DFT results

PtAuSn4 (P4/mmm) by HSE06 hybrid DFT => formation energy per atom -0.27 eV per atom
Nb4Rh4SbP3 (P-43m) by SOGGA => formation energy per atom -0.39 eV per atom
PdZn3N (Pm-3m) by DFT-LDA => formation energy per atom 0.08 eV per atom
InSiTe3 (R-3) by DFT-LDA => formation energy per atom -0.21 eV per atom
InAl3Sb2As2 (R3m) by HSE06 hybrid DFT => formation energy per atom -0.38 eV per atom
AlN (P42/mnm) by DFT-LDA => formation energy per atom -1.67 eV per atom; vs measured: AlN (P63mc): formation enthalpy -318 kJ/mol, or -1.648 eV/atom (298.15 K)
AuAsS (Pnma) by r²SCAN+D4 (remark: doubtful: it includes the strain energy of another functional's geometry) => formation energy per atom 0.00 eV per atom
Ta2WNbC4 (Cmmm) by DFT (PBEsol) => formation energy per atom -0.47 eV per atom
CoPtBr6 (R-3) by PET-OMat-S (machine-learned potential) => formation energy per atom -0.36 eV per atom
PbSi5C6 (Pmm2) by r2SCAN meta-GGA => formation energy per atom 0.02 eV per atom
YMg5Pd3Zn3 (Imm2) by vdW-DF-cx (remark: doubtful: it includes the strain energy of another functional's geometry) => formation energy per atom -0.42 eV per atom
BiS2 (P-1) by RPA@r²SCAN (remark: doubtful: it includes the strain energy of another functional's geometry) => formation energy per atom -0.38 eV per atom
YAu2In2 (I4/mmm) by optB86b-vdW (remark: doubtful: it includes the strain energy of another functional's geometry) => formation energy per atom -0.49 eV per atom
Rb2ZnBr4 (I4/mmm) by r2SCAN meta-GGA => formation energy per atom -1.67 eV per atom
Zn4GaAl (Pmmm) by PET-OMat-S (machine-learned potential) => formation energy per atom 0.03 eV per atom
CsTl2TaO4 (Cm) by DFT-LDA (remark: doubtful: it includes the strain energy of another functional's geometry) => formation energy per atom -2.01 eV per atom
NbRh2Hg (I4/mmm) by SevenNet-l3i5 (machine-learned potential) (remark: doubtful: it relaxed to a cell whose proportions differ from the given one's by over 8%) => formation energy per atom -0.19 eV per atom
ZnHg3Te4 (P-43m) by PET-MAD-S 1.6 (machine-learned potential) => formation energy per atom -0.30 eV per atom
YCuOTe (P4/nmm) by r²SCAN+D3(BJ)-ATM => formation energy per atom -2.05 eV per atom
Pb2Sn2HgSe5 (Cm) by r2SCAN meta-GGA => formation energy per atom -0.48 eV per atom
stannite Cu2HgSiTe4 (I-42m) by DFT-LDA => formation energy per atom -0.05 eV per atom
CaBiO2I (I4mm) by SOGGA11 => formation energy per atom -1.39 eV per atom
TiMoS4 (R3m) by optB88-vdW => formation energy per atom -1.24 eV per atom
CdHg2ZnTe4 (Amm2) by HSE06 hybrid DFT => formation energy per atom -0.43 eV per atom